DFT results

- otherwise hydrogen-terminated Ge(001) 2x1 surface, reaction BCl2* + H* → BCl* + HCl(g) (elimination from an adsorbed fragment; the group's Cl leaves with the other site's H, and its B atom bonds to that site) at neighbouring atoms of two dimers in one row (Ge-BCl2 and Ge-H), surface cell area 2.56 nm²: r2SCAN+rVV10 E$_{ZPE}$(TS) − E$_{ZPE}$(initial state) -0.10 eV, ΔE$_{ZPE}$ of the reaction, with the products at infinite separation -0.07 eV
- amorphous-phase GeO$_2$, reaction Ge-O + HCl → Ge-Cl + H-O of one molecule with one Ge-O bond, pre-reaction complex at a representative 1.74 Å Ge–O bond, attacked Ge coordinated by 4 O, leaving O by 2 Ge at 127° to that bond: r2SCAN+rVV10 (remark: a learned potential made the glass) leaving-group distance d(Ge–O_lg) at the attacked Ge 1.74 angstrom, distance of the molecule's chlorine atom from the attacked germanium atom 5.42 angstrom, Cl(molecule)–H(transferred) distance 1.29 angstrom, distance d(O–H) between the leaving and transferred atoms 4.29 angstrom
- tetragonal SrTiO3 (I4/mcm), Cr on Ti's site, charge +2, atom: O with 1 Cr at 1.71 Å, 1 Ti at 2.21 Å and 4 Sr at 2.78 to 2.84 Å, 1.7 Å from the defect: r2SCAN meta-GGA (remark: metastable, as the same atoms form a lower defect) QTAIM atomic charge of O in the ground state -1.03 e, Δq$_{Bader}$(O) relative to the pristine bulk 0.28 e
- polar orthorhombic HfO$_2$ (space group Pca2_1) with 6.25% of the cations replaced by Mg and 12.5% by Nb, zero stress, single Hf$_{26}$Nb$_4$Mg$_2$O$_{64}$ SQS, homogeneous polarization switching via Pbcm, O ions crossing the cation planes: r2SCAN+rVV10 (remark: this method missed its lab check; real films switch at far lower fields) ideal coercive field from the steepest point of the switching energy profile, forward 16.6 MV/cm, backward intrinsic coercive field (maximum-slope estimate from the switching path) 17.7 MV/cm
- molybdenum phosphide (P-6m2, no. 187), one extra Au atom, in a P site, the original P pushed off it: r2SCAN meta-GGA QTAIM atomic charge q(Au) -0.74 e, magnetic moment on the Au atom 0 μB, V$_{rel}$ 24.8 Å3, closest Au-P contact 2.34 angstrom, closest Au-Mo contact 2.58 angstrom
- P-4m2 phase of Si$_3$Ge with antimony substituted for 0.521% of its silicon atoms (1.9×10²⁰ dopants per cm³), ordered alloy, charge-neutral dopants repeated periodically, Si_2Ge_2-coordinated site, cell at the pristine-host r2SCAN lattice, site symmetry mm2 (C2v), spin-orbit omitted: TASK on r2SCAN geometries (remark: the same calculation in HSE06 missed its lab check; another form is close in energy, and other methods may prefer it) conductivity effective mass along c (pristine host, rigid-band model, same electron density) 0.290 mₑ, free-carrier optical mass for light polarized perpendicular to c (rigid-band host, equal electron concentration) 0.611 mₑ
- amorphous phase of In-Ga-Zn-O with 5:1:6 cation stoichiometry, O atom (bonded to 1 In, 1 Ga and 2 Zn; to 1 In and 3 Zn without the defect; 3.43 Å from the defect) at an O vacancy holding one H (charge +1; as H on metal; the missing O was bonded to 4 Zn; nearest metals Zn at 1.9 Å, Zn at 1.9 Å, Zn at 1.9 Å, Zn at 2.2 Å and Ga at 3.4 Å): r2SCAN meta-GGA (remark: such values missed their lab check; a learned potential made the glass) ¹⁷O quadrupolar coupling constant C_Q 2.42 MHz, electric field gradient asymmetry parameter 0.63
- cluster of 4 tantalum atoms on the otherwise adsorbate-free (110) face of rutile TiO$_2$, adsorption only, no surface reaction: rev-vdW-DF2 (remark: the same calculation in r2SCAN+rVV10 missed its lab check; rests on an intact structure that is metastable against reacting with the surface; depends on the slab's thickness) relative energy of the upright or heaped isomer with respect to the flat-lying isomer 2.01 eV
- tungsten carbide (P-6m2, no. 187), boron interstitial defect, energetically favored site, boron surrounded by 3 C, supplied by B$_2$H$_6$ decomposition giving off H$_2$: RPBE on rescaled r2SCAN geometries (remark: not checked against measurements) energy of solution ΔE$_{sol}$ (ZPE not included) 1.00 eV, ZPE-corrected solution energy (ZPE from r2SCAN) 0.70 eV
- a shorted capacitor of polar (Pca21) Hf0.5Zr0.5O2 (001) between TaC(110) electrodes, 8 cation planes thick, ordered alloy, rock-salt TaC strained to fit the film, abrupt single-domain model, polarization counted from cubic fluorite, at the interface that the polarization points toward: r2SCAN+rVV10 (remark: not checked against measurements; the film reconstructed here) density of atomic contacts across the interface between film-side O and electrode-side Ta 15.1 per nm², smallest interatomic separation between film-side O and electrode-side Ta 2.10 angstrom, mean contact distance between the film's oxygen and the electrode's tantalum atoms 2.17 angstrom, density of atomic contacts across the interface between film-side Zr and electrode-side C 6.3 per nm², smallest interatomic separation between film-side Zr and electrode-side C 2.17 angstrom, mean contact distance between the film's zirconium and the electrode's carbon atoms 2.38 angstrom
- the aqueous cleavage of the Ge-O bond of Ge(GeH3)2(OH)-OGeH3 (a cluster model of germanium's native oxide) by HF with H3O⁺, 3 further explicit waters, etchant at 1 mol/L, its parts already together, direct path with no adduct: PBE0-D3(BJ)/SMD//B3LYP-D4 (remark: this method missed its lab check; the change with temperature is unreliable; a lower path may exist) log₁₀(k$_{TST}$/s⁻¹) per bond (80 °C, [preassociated etchant] = 1 M) 7.9
- HfSiO4 (I41/amd), B on Si's site next to N on O's site, charge -1, spin 1/2, about Cs symmetry, nucleus: O with 1 B at 1.50 Å and 2 Hf at 2.10 to 2.18 Å, 2.56 Å from the atom with the most spin, mean of 2 alike: HSE06 hybrid DFT isotropic part of the ¹⁷O hyperfine tensor -8.25 MHz, anisotropic part b of the ¹⁷O hyperfine interaction (A∥ = a$_{iso}$ + 2b) -3.59 MHz, C$_Q$(¹⁷O) -4.02 MHz, asymmetry parameter η 0.62, local spin population from Voronoi analysis 0.019 electrons, s-orbital spin population in the atom's PAW sphere 0.001 electrons
- gas-phase reaction Ir(acac)(cod) + SiH$_2$Cl$_2$ → Ir(SiH$_2$Cl)(acac)(cod)Cl, acac: acetylacetonate, cod: 1,5-cyclooctadiene: ωB97X-D3(BJ) activation entropy ΔS‡ at 298 K and 1 bar for the singlet pathway from isolated reactants -195.8 J/(mol K), ZPE contribution to ΔH‡ relative to the separated reactants on the singlet surface 6.0 kJ mol⁻¹
- monoclinic zirconia, pair made of hafnium substituting for zirconium and scandium substituting for zirconium, in the q = -1 charge state: r2SCAN meta-GGA (remark: such values missed their lab check) O 1s E$_B$(defective) − E$_B$(pristine) in the initial-state picture for an atom 3.0 Å from the defect centre -0.16 eV, O 1s E$_B$(defective) − E$_B$(pristine) in the initial-state picture for an atom 3.1 Å from the defect centre -0.38 eV, oxygen 1s initial-state core-level shift (CLS) in binding energy with respect to the pristine crystal, for the one atom with the lower value among 2 inequivalent types 3.3 Å from the center of the defect -0.39 eV, O 1s BE shift vs. defect-free bulk in the initial-state approximation (single atom 3.3 Å from the defect centre, higher-valued of 2 environments at this distance) -0.19 eV, oxygen 1s initial-state core-level shift (CLS) in binding energy with respect to the pristine crystal, for the one atom with the lower value among 2 inequivalent types 3.6 Å from the center of the defect -0.45 eV, O 1s BE shift vs. defect-free bulk in the initial-state approximation (single atom 3.6 Å from the defect centre, higher-valued of 2 environments at this distance) -0.20 eV
- perovskite-type NaTaO$_3$, (111) layer, 0% equibiaxial strain, P21/c monodomain, pc axes a ≤ b ≤ c, constant-strain conditions at 0 K: r2SCAN+rVV10 with PBEsol's Born charges and ε∞ (remark: this method missed its lab check; functionals give different space groups; the soft mode is very sensitive to the pseudopotentials) out-of-plane dielectric constant between fields of ±1 MV/cm 109, out-of-plane induced polarization at 1 MV/cm 9.58 μC/cm², out-of-plane W$_{st}$ at 1 MV/cm 4.29 J/cm³
- bare rutile-phase SnO$_2$ (110) substrate, C atom (in CHO2; bonded to H and 2 O) of reacted HCOOH (split into CHO2 (on Sn) and H (on O)), adsorption density 0.78 nm⁻²: HSE06 ΔSCF on r2SCAN+rVV10 geometries (remark: not checked against measurements; other products may be lower; less sure, as electrons probably drifted into a level that the hole pulls down) ΔBE(C 1s) vs. C bonded to H and 2 O in HCOOH(g) -0.23 eV